Simulation summary

According to r2SCAN+rVV10, triclinic C9H7FeO4 in P-1 has a hole effective mass m_h* at 4° from [010] of 7.4 m₀.

At the r2SCAN+rVV10 level, orthorhombic BaIn2SnBi2 in Pmc21 shows an E_f of -0.29 eV per atom.